Simulation summary

formula, symmetry, case, method, mean distance to the closest neighbouring atom [Å], film thickness t from the outermost nuclear positions [Å], shortest interatomic distance d_min [Å]
Nb5Te4, I4/m, "(001) surface, 7.3 Å film", PBEsol, 2.752, 5.930, 2.725
CoPtGeSi(100) surface, P21, t_film = 4.8 Å, PBE, 2.379, 3.164, 2.357